Computed values

Calculations on Ru4RhPt (C2/m) with r2SCAN meta-GGA yield a unscreened plasma energy of free electrons of 7.12 eV, a least unscreened plasma energy over polarisations of 6.46 eV, a lowest plasmon of 9.64 eV, a plasmonic quality −ε1/ε2 at 633 nm of 0.66, a sunlight absorbed by an opaque piece of 20 % and a daylight through a 10 nm film of 7 %.

Calculations on MoTiVZn (P4mm) with r2SCAN meta-GGA yield a unscreened plasma energy of free electrons of 3.15 eV, a least unscreened plasma energy over polarisations of 2.36 eV, a lowest plasmon of 15.53 eV, a sunlight absorbed by an opaque piece of 41 %, a daylight through a 10 nm film of 15 % and a width of hyperbolic range of 0.00 eV.

Calculations on Zr2Zn (I4/mcm) with r2SCAN meta-GGA yield a unscreened plasma energy of free electrons of 2.92 eV, a least unscreened plasma energy over polarisations of 2.79 eV, a lowest plasmon of 16.16 eV, a plasmonic quality −ε1/ε2 at 633 nm of 0.33, a sunlight absorbed by an opaque piece of 37 % and a daylight through a 10 nm film of 20 %.

Calculations on HfMoPtTi (F-43m) with r2SCAN meta-GGA yield a unscreened plasma energy of free electrons of 3.06 eV, a lowest plasmon of 14.60 eV, a sunlight absorbed by an opaque piece of 40 %, a daylight through a 10 nm film of 17 % and a mean interband ε2 from 800 to 2500 nm of 46.

Calculations on Sc6AgZn5 (Cmmm) with r2SCAN meta-GGA yield a unscreened plasma energy of free electrons of 3.97 eV, a least unscreened plasma energy over polarisations of 3.73 eV, a lowest plasmon of 12.88 eV, a sunlight absorbed by an opaque piece of 48 %, a daylight through a 10 nm film of 32 % and a width of hyperbolic range of 0.00 eV.

Calculations on Ni2PPd (Cmcm) with r2SCAN meta-GGA yield a unscreened plasma energy of free electrons of 4.33 eV, a least unscreened plasma energy over polarisations of 3.57 eV, a lowest plasmon of 20.68 eV, a plasmonic quality −ε1/ε2 at 633 nm of 0.25, a sunlight absorbed by an opaque piece of 42 % and a daylight through a 10 nm film of 31 %.

With r2SCAN meta-GGA, we obtain for Cu3Pt (Pm-3m) a unscreened plasma energy of free electrons of 6.82 eV, a plasmonic quality −ε1/ε2 at 633 nm of 0.53, a sunlight absorbed by an opaque piece of 33 %, a daylight through a 10 nm film of 26 % and a mean interband ε2 from 800 to 2500 nm of 24.

Calculations on AgAu2Mg3 (P-3m1) with r2SCAN meta-GGA yield a unscreened plasma energy of free electrons of 7.86 eV, a least unscreened plasma energy over polarisations of 7.61 eV, a lowest plasmon of 7.81 eV, a plasmonic quality −ε1/ε2 at 633 nm of 1.5, a sunlight absorbed by an opaque piece of 16 % and a daylight through a 10 nm film of 22 %.

Calculations on CuMg (Pm-3m) with r2SCAN meta-GGA yield a unscreened plasma energy of free electrons of 8.67 eV, a lowest plasmon of 12.03 eV, a plasmonic quality −ε1/ε2 at 633 nm of 0.76, a sunlight absorbed by an opaque piece of 18 %, a daylight through a 10 nm film of 21 % and a mean interband ε2 from 800 to 2500 nm of 16.

With r2SCAN meta-GGA, we obtain for CuGa2Pd8 (Immm) a unscreened plasma energy of free electrons of 4.14 eV, a plasmonic quality −ε1/ε2 at 633 nm of 0.42, a sunlight absorbed by an opaque piece of 35 %, a daylight through a 10 nm film of 24 %, a width of hyperbolic range of 0.00 eV and a mean interband ε2 from 800 to 2500 nm of 47.

Calculations on AuGa2Mg2 (C2/m) with r2SCAN meta-GGA yield a unscreened plasma energy of free electrons of 6.10 eV, a least unscreened plasma energy over polarisations of 4.48 eV, a lowest plasmon of 12.66 eV, a plasmonic quality −ε1/ε2 at 633 nm of 0.24, a sunlight absorbed by an opaque piece of 29 % and a daylight through a 10 nm film of 17 %.

Calculations on BBr3C2Gd4 (P21/m) with r2SCAN meta-GGA yield a unscreened plasma energy of free electrons of 1.86 eV, a least unscreened plasma energy over polarisations of 0.45 eV, a lowest plasmon of 16.67 eV, a sunlight absorbed by an opaque piece of 73 %, a daylight through a 10 nm film of 62 % and a width of hyperbolic range of 0.15 eV.

Calculations on Heusler Co2MnSi (Fm-3m) with r2SCAN meta-GGA yield a unscreened plasma energy of free electrons of 4.89 eV, a sunlight absorbed by an opaque piece of 52 %, a daylight through a 10 nm film of 35 % and a mean interband ε2 from 800 to 2500 nm of 12.

With r2SCAN meta-GGA, we obtain for AlIn5Mg4 (P4/mmm) a unscreened plasma energy of free electrons of 8.64 eV, a least unscreened plasma energy over polarisations of 7.47 eV, a lowest plasmon of 11.71 eV, a plasmonic quality −ε1/ε2 at 633 nm of 1.4, a sunlight absorbed by an opaque piece of 14 % and a daylight through a 10 nm film of 13 %.

Calculations on GeSb3Zr5 (P63/mcm) with r2SCAN meta-GGA yield a unscreened plasma energy of free electrons of 2.76 eV, a least unscreened plasma energy over polarisations of 2.47 eV, a lowest plasmon of 17.64 eV, a plasmonic quality −ε1/ε2 at 633 nm of 0.13, a sunlight absorbed by an opaque piece of 43 % and a daylight through a 10 nm film of 29 %.

Calculations on TaNiGe (P4/nmm) with r2SCAN meta-GGA yield a unscreened plasma energy of free electrons of 2.94 eV, a least unscreened plasma energy over polarisations of 2.79 eV, a lowest plasmon of 20.04 eV, a sunlight absorbed by an opaque piece of 46 %, a daylight through a 10 nm film of 23 % and a width of hyperbolic range of 0.00 eV.